Computed values

surface reaction MoO2Cl2_ads → MoOCl2_ads + O_ads on Mo(110) with 8.0 × 10¹⁴ cm⁻² of preadsorbed Cl, surface cell area 1.12 nm² by harmonic transition-state theory on RPBE//rev-vdW-DF2 (remark: the saddle has no imaginary mode on a rigid slab; the layer rearranges into a higher form than its reference, and a lower one may exist; may be too fast, as any rise to the separated fragments isn't counted) → log₁₀ of the reaction probability per gas-surface collision at 300 °C, without blocking by the layer -22.8
reaction Ru(EtCp)(dmpd)* → Ru(EtCp)* + dmpd* on Ru(0001) precovered with 5.0 H per nm², 1.59 nm² cell, dmpd: 2,4-dimethylpentadienyl by harmonic transition-state theory on RPBE//rev-vdW-DF2 (remark: the search may have missed a lower arrangement of the layer; any barrier to entering the layer is left out; DFT didn't follow the whole path; may be too fast, as any rise to the separated fragments isn't counted) → log₁₀ of the reaction probability per gas-surface collision at 300 °C, without blocking by the layer -20.2